alpha-GeSe in Pnma, B on Ge's site | r2SCAN+rVV10 with HSE06 band edges (remark: a further charge may be stable; this method missed its lab check) | highest stable charge 1 e | lowest stable charge -1 e
TaN in P-6m2, W migration by the vacancy mechanism, on Ta's site, paired with a vacancy of Ta | RPBE on r2SCAN geometries (remark: not checked against measurements) | solute-vacancy binding energy (positive if they attract) 0.23 eV
α-cristobalite SiO2(101) with 4.9 single silanols per nm², etch step (*O)3Si(OH) + HF(g) + H2O(g) → (*O)2SiF(OH) + *OH + H2O(g) (HF breaking the Si-O back bond, with H2O as the proton's relay), 1.63 nm² cell | HSE06-D3(BJ)//r2SCAN+rVV10 (remark: not checked against measurements) | co-adsorption energy of both molecules before reaction (negative if bound) -1.28 eV | reaction energy (from the separated reactants to the separated products) 0.06 eV | reaction energy (from the separated reactants to the separated products, at the best site found) -0.38 eV | reaction energy (from the separated reactants to the adsorbed products, before desorption) -0.42 eV
amorphous Si3N4 with 4.3 NH2 and 4.3 NH per nm², reaction N-H* + SiMe(NMe2)3 → N-SiMe(NMe2)2* + HNMe2 (SiMe(NMe2)3 = tris(dimethylamino)(methyl)silane), 1.16 nm² cell | HSE06-D3(BJ)//r2SCAN+rVV10 (remark: r2SCAN+rVV10 missed its lab check on barriers; its edge-sharing tetrahedra may be unusually reactive; one patch of a glass that a learned potential made; the slab has a lower form) | activation barrier (from the adsorbed state) 1.56 eV | transition-state energy (relative to the separated reactants) 0.68 eV
1,2,4-triazole adsorbed on bare RuO2(110), non-dissociative adsorption, θ = 0.85 nm⁻² | r2SCAN+rVV10 (remark: the slab's magnetism is unchecked; the slab's magnetism is probably much exaggerated) | net Bader charge on the adsorbate 0.14 e | work function change on adsorption -0.23 eV | magnitude of the adsorbate's Hirshfeld spin moment 0.01 μB
isolated neutral H–Ru atom pair, lowest state found, impact parameter b = 0, vs. Ecm | scalar-relativistic ωB97M-V (remark: not checked against measurements) | distance of closest approach (at 1000 eV) 0.1886 Å | distance of closest approach (at 3000 eV) 0.101 Å
the reaction Al(CH3)3Br* → Al(CH3)2Br* + CH3* on Mo(110) | RPBE//rev-vdW-DF2 (remark: an adsorbate has partly split; a pose with a barely broken bond is lower; the path may rise further; only an estimate, as no saddle converged; a reactant or product has no intact minimum; further bonds break past the saddle) | activation barrier from the adsorbed reactant 0.38 eV
thermal ALD of Rh on Rh(111) using RhCl3 and O2, doses: 10 Pa for 2 s then 100 Pa for 10 s, with 5 s purges | a mean-field microkinetic model on RPBE//rev-vdW-DF2 (worse than guessing on published processes) (remark: this model missed its lab check; unlimited, CVD-like growth from an endless supply of gas; the outcome rests on a by-product's vapour pressure, which is very unsure) | net Rh growth per cycle (400 °C) 120 atoms/nm²
gaseous CHFClI⁻, doublet, in loosely held pieces, anion of: chlorofluoroiodomethane | ωB97X-D3(BJ) | zero-point energy 0.486 eV | lowest harmonic wavenumber 39 cm-1 | highest harmonic wavenumber 3059 cm-1
amorphous InGaZnO4 of low density (5.24 g/cm³), O atom (bonded to 3 In and 1 Zn; 2.85 Å from the defect) at an O vacancy (charge 0; the missing O was bonded to 2 In and 2 Zn; nearest metals In at 2.1 Å, In at 2.1 Å, Zn at 2.5 Å, Zn at 2.6 Å and Ga at 3.7 Å) | r2SCAN (remark: such values missed their lab check; a learned potential made the glass; includes a lasting rearrangement of the glass) | quadrupole coupling C_Q of ¹⁷O -2.08 MHz | field-gradient asymmetry η 0.75
4H-silicon carbide in P6_3mc, titanium in an interstitial position (Ti(i)), 4H polytype, charge 0, spin 1, about Cs symmetry, nucleus: Ti with 6 C at 2.13 to 2.36 Å and 6 Si at 2.20 to 2.46 Å, part of the defect and with the most spin | DD-PBE0 on HSE06 geometries (remark: the ground state is unsure) | net spin on the atom (in its Voronoi cell) 0.966 electrons
amorphous InGaZnO_x (In/Ga/Zn molar ratio 2/3/1), O atom (bonded to 1 In and 2 Ga; 2.58 Å from the defect) at an O vacancy (charge +2; the missing O was bonded to 2 Ga and 1 Zn; nearest metals Zn at 1.6 Å, Ga at 2.4 Å, Ga at 2.7 Å, Zn at 3.5 Å and Ga at 3.5 Å) | LAK on r2SCAN geometries (remark: such values missed their lab check; a learned potential made the glass) | quadrupole coupling C_Q of ¹⁷O 4.26 MHz
gaseous NbCl5(PH3)⁻, doublet, anion of: pentachloro(phosphine)niobium | ωB97X-D3(BJ) | shortest Nb-Cl distance (center to ligand) 2.352 Å | longest Nb-Cl distance (center to ligand) 2.414 Å | Nb-P distance 2.608 Å | smallest Cl-Nb-Cl angle 89 degrees | largest Cl-Nb-Cl angle 174 degrees | smallest Cl-Nb-P angle 74 degrees
F-doped silicon oxide (SiOF) with 7 at.% F (amorphous Si36F8O68 model), reaction Si-O + H2O → Si-OH + H-O of one molecule with one Si-O bond, scission of a representative 1.62 Å bond, with 4 O around the attacked silicon and 2 Si subtending 135° at the leaving oxygen | rev-vdW-DF2 on r2SCAN+rVV10 geometries (remark: not checked against measurements; the glass is a bond-switching model) | energy of the molecule beside the bond before it reacts (relative to the free gas and the empty glass) -0.39 eV
isolated slab with 5 metal-atom layers built from bulk ferroelectric Pca21 ZrO2 in the (111) orientation, polar c axis, bare surfaces | r2SCAN+rVV10 (remark: not checked against measurements) | mean bond length of O bound to 2 cations (at the polarization's positive face) 2.01 Å | mean Bader charge of O bound to 2 cations (at the polarization's positive face) -1.27 e | mean bond length of O bound to 3 cations (at the polarization's positive face) 2.18 Å | mean Bader charge of O bound to 3 cations (at the polarization's positive face) -1.34 e | mean bond length of O bound to 4 cations (at the polarization's positive face) 2.23 Å | mean Bader charge of O bound to 4 cations (at the polarization's positive face) -1.37 e
hydroxylated (-111) surface of monoclinic HfO2 with 2.3 terminal OH/nm² and 2.3 bridging OH/nm², band of the Hf-Cl stretch of Cl bonded to Hf (one mode per cell) at the reacting site after the step (O)2HfCl2* + H2O → (O)2HfCl(OH)* + HCl (earlier: HfCl4 binds at O-H and loses Cl as HCl, then the grafted group loses Cl as HCl to another O-H), 1.3 nm² supercell | r2SCAN+rVV10 (remark: the product may have lower forms) | mean length of the stretching bonds 2.359 Å | Cartesian force constant between the bond's two atoms (along the bond) 13.9 eV/Å²
free-standing (0001) film of 12 cation layers cut from layered hexagonal (P63/mmc) AlN, Miller indices referred to a 3.3 × 3.3 × 4.1 Å cell, clean surface | PBEsol on r2SCAN+rVV10 geometries (remark: not checked against measurements) | surface energy (mean of both faces) 0.96 J/m2 | energy relative to the bulk wurtzite (P63mc) phase 276.8 meV per cation | energy of the crystal that it was cut from relative to the bulk wurtzite (P63mc) phase 183.6 meV per cation | magnitude of the difference between its faces' vacuum levels 0.00 eV
RuCl2(CO)2 on the (0001) surface of ruthenium precovered with 5.9 chlorine atoms per nm², 1.02 nm² surface supercell | optB88-vdW//rev-vdW-DF2 (remark: the same calculation in rev-vdW-DF2 missed its lab check on clean surfaces) | formation energy (against Ru(s), CH4(g), H2O(g), HCl(g) and H2(g)) 1.82 eV | change in adsorption energy from the clean surface (positive if weaker) 2.24 eV
F in place of one Mo atom 3.1 Å below the Si-terminated tetragonal MoSi2(112) surface, F relaxes off the site | BEEF-vdW on rescaled rev-vdW-DF2 geometries (remark: the same calculation in rev-vdW-DF2 missed its lab check on pure metals) | substitution energy (F taken from gaseous HF minus ½ H2, Mo returned to solid Mo) 3.76 eV | segregation energy (from the like site 5.0 Å deep, negative if this site is favored) -0.80 eV
S at the Sn site of monolayer SnS in its puckered, phosphorene-type phase (free-standing) | dielectric-dependent range-separated hybrid r2SCAN (remark: one charge is never the lowest in HSE06 (negative U); such values missed their lab check) | transition level above valence band (+2/+1) 0.62 eV | transition level below conduction band (+2/+1) 2.46 eV | transition level relative to the vacuum level (+2/+1) -5.05 eV
amorphous Al2O3 with 7.2 OH per nm², Mo(CO)6 adsorbed on a full inhibitor layer of acetylacetone (enol) (bound by Hacac + OH* → C5H7O2* + H2O; 3.6 per nm²), less one molecule per cell,, 1.11 nm² cell, gas at 10 Pa | transition-state theory on ωB97M-V//r2SCAN+rVV10 (remark: not checked against measurements; one patch of a glass that a learned potential made; the slab has a lower form; with estimated vibrations) | log10 of the equilibrium fractional coverage by the intact molecule, ignoring reactions (250 °C) -8.2
the gas-phase reaction ZrCl3(NHEt) → ZrCl3(NH2) + C2H4 | transition-state theory on ωB97M(2)//PBE0-D3(BJ) (remark: not checked against measurements) | log10 of the high-pressure rate constant in s⁻¹ (200 °C) -20.7 | log10 of the high-pressure rate constant in s⁻¹ (300 °C) -14.7 | log10 of the high-pressure rate constant in s⁻¹ (400 °C) -10.4
bare (100)-oriented germanium surface with asymmetric dimers in a primitive (2×2) pattern, surface Ge atom (bonded to H and 3 Ge; 0.4 Å below the adsorbate-free surface's top heavy atom) beside reacted HCl (split into Cl (on Ge) and H (on Ge)), 0.78 nm⁻² coverage | r2SCAN on r2SCAN+rVV10 geometries (remark: other products may be lower) | Bader charge of Ge (ground state) 0.32 e | Bader charge of Ge (with the core hole, counting its charge) 0.02 e
gaseous NiHCl, name: chlorohydridonickel | ωB97M-V without VV10//ωB97X-D3(BJ) | dipole moment 2.38 D
gas-phase dissociation Ti(NMe2)(OH)2⁺ → Ti(NMe2)(OH) + OH⁺ | ωB97M-V//ωB97X-D3(BJ) (remark: not checked against measurements) | dissociation energy at 0 K 11.60 eV
reaction Me-amd* → CH3NC(CH2)NCH3* + H* on Si-terminated IrSi(011) (axes b < a < c), Me-amd: N,N'-dimethylacetamidinate | rev-vdW-DF2 (remark: not checked against measurements) | reaction energy (each species adsorbed separately) 0.65 eV
diamond cubic Si in Fd-3m, Ga on Si's site next to interstitial Fe, charge 0, spin 3/2, about C3v symmetry, nucleus: Si with 4 Si at 2.35 to 2.36 Å, 4.58 Å from the atom with the most spin, mean of 3 alike | HSE06 (remark: the isotropic part lacks core polarization) | isotropic ²⁹Si hyperfine coupling a -2.87 MHz | axial ²⁹Si hyperfine coupling b (A∥ = a + 2b) -0.36 MHz
NiSi in Pnma, B migration by the interstitial mechanism, in the fastest direction, along [100], under 1 bar each of B2H6 and H2, as if the solution stayed dilute and no compound formed | RPBE + harmonic transition-state theory on rescaled r2SCAN geometries and vibrations (remark: not checked against measurements; a lower path may have been missed) | log10 of the permeability in atoms/(m s) (100 °C) -9.0 | log10 of the permeability in atoms/(m s) (400 °C) 7.5 | log10 of the permeability in atoms/(m s) (800 °C) 15.2
Ru at the coincidence interface of Cu(111) with two sheets of graphene, one solute atom per 0.66 nm², matched at 12:13 surface cells, rotated by 16.1°, graphene strained by -1.5% and -1.5% | r2SCAN+rVV10 (remark: not checked against measurements; an idealized interface, with no sites tried inside the graphene) | free-surface segregation energy from a substitutional site in bulk Cu (negative if bound) (solute on the Cu fracture surface) 0.17 eV
gas-phase Cl-loss channel [TaCl2Br2]⁺ → [TaClBr2]⁺ + Cl | ωB97M-V//ωB97X-D3(BJ) (remark: not checked against measurements) | dissociation energy at 0 K 4.70 eV
SiGe in F-43m, knocked-on germanium atom, 144-atom simulation box at 0 K, one trajectory at recoil energy 18.8 eV, 4 bonded Si neighbours, knock-on along [0.17 -1 0.01] at 48° to the direction towards one of them, Si atom 4.3 Å forward along the recoil axis and 1.6 Å off it | r2SCAN molecular dynamics | number of vacant Ge sites left 0.00 | number of vacant Si sites left 1 | number of atoms left out of place (interstitial, shifted or on another element's site) 2 | number of atoms that took a like atom's site 1 | final distance of the struck atom from its site 5.4 Å
a-Si2N2O (1.7 NH2 nm⁻², 3.4 OH nm⁻², 3.4 NH nm⁻²), etch step (*NH)(*O)SiF2 + HF(g) + HF(g) → (*O)SiF3···*NH2 + HF(g) (HF adding across the Si-N back bond, with a second HF as the proton's relay; once the site has reacted with 1 HF), reaction at the Si initially bound to F, F, O and N at 1.58, 1.60, 1.62 and 1.68 Å, respectively, 1.18 nm² slab cell | rev-vdW-DF2//r2SCAN+rVV10 (remark: r2SCAN+rVV10 missed its lab check on barriers; a higher saddle may lie on the way; its edge-sharing tetrahedra may be unusually reactive; one patch of a glass that a learned potential made; one site of one small amorphous model; the surface is metastable, as it has a lower form) | activation barrier (from the adsorbed state) 0.81 eV | transition-state energy (relative to the separated reactants) -0.43 eV | reverse barrier (from the adsorbed products) 0.53 eV | overall barrier (largest rise from any state to a later one, desorption included) 0.87 eV